Simulation summary

At the HSE06 level, the (10-10) surface of CoPt5 [P-62m] (4.1 Å film) shows a magnetic moment of 0.90 μB/atom.

At the HSE06 level, a (11-20) slab of RbBS2 (about 8 Å thick, with Na for the outermost Rb) shows a calculated bandgap of 3.92 eV.